DFT results

When a (001) superlattice of rock-salt SrO and BaO (1 and 1 cation planes in turn, stress-free, space group P4mm, pseudocubic axes a ≤ b) is calculated with GGA-PBEsol (remark: the same calculation in PBEsol on the r2SCAN+rVV10 structure missed its lab check), the optical permittivity along a is 4.13, the optical permittivity along b is 4.13 and the optical permittivity along c is 4.10. When perovskite SrTiO3 with 4 Sr replaced by Ba in a supercell of 8 formula units (one quasi-random cell, (001) film at -3% biaxial strain, space group P42mc, pseudocubic axes a ≤ b) is calculated with PBEsol on r²SCAN+rVV10 geometries (remark: this method missed its lab check; for one orientation of the dopants), the optical permittivity along a is 6.10, the optical permittivity along b is 6.10 and the optical permittivity along c is 5.18.